{"formula": "Co2NiGe2", "sg": "P3m1", "case": "(11-20) surface, slab thickness = 5.7 Å", "xc": "LDA", "density of states within about 0.2 eV of the Fermi level [states/eV per atom]": 1.077}
{"formula": "Bi-I", "case": "(0001) surface, slab thickness = 15.5 Å", "xc": "r2SCAN+D4", "density of states within about 0.2 eV of the Fermi level [states/eV per atom]": 0.100}